With r²SCAN, we obtain for CsTiWO4(AsO4) [P3, trigonal] a clamped-ion permittivity ε∞ computed with the r2SCAN functional of 3.23.

Calculations on BaHfN2 [P4/nmm, tetragonal] with r²SCAN yield a clamped-ion permittivity ε∞ computed with the r2SCAN functional of 6.49.

With r²SCAN, we obtain for Ge5As4P25 [P-1, triclinic] a clamped-ion permittivity ε∞ computed with the r2SCAN functional of 11.28.

Calculations on sulvanite-type copper tantalum telluride with r²SCAN yield a clamped-ion permittivity ε∞ computed with the r2SCAN functional of 8.87.

Calculations on GaAl7Sb8 [F-43m, cubic] with r²SCAN yield a clamped-ion permittivity ε∞ computed with the r2SCAN functional of 10.69.

With r²SCAN, we obtain for CaBi2O6 [P-31m, trigonal] a clamped-ion permittivity ε∞ computed with the r2SCAN functional of 4.30.

With r²SCAN, we obtain for K2ZnSiTe4 [I-42m, tetragonal] a clamped-ion permittivity ε∞ computed with the r2SCAN functional of 6.16.

Calculations on scandium tantalate [P2_1/c, monoclinic] with r²SCAN yield a clamped-ion permittivity ε∞ computed with the r2SCAN functional of 4.85.

With r²SCAN, we obtain for rhombohedral yttrium oxyfluoride a clamped-ion permittivity ε∞ computed with the r2SCAN functional of 3.24.

Calculations on LiGa3As2Se2 [P-4m2, tetragonal] with r²SCAN yield a clamped-ion permittivity ε∞ computed with the r2SCAN functional of 7.81.

With r²SCAN, we obtain for hafnium selenite [R-3, rhombohedral] a clamped-ion permittivity ε∞ computed with the r2SCAN functional of 3.30.

With r²SCAN, we obtain for Li2MgSe2 [P3m1] a clamped-ion permittivity ε∞ computed with the r2SCAN functional of 4.50.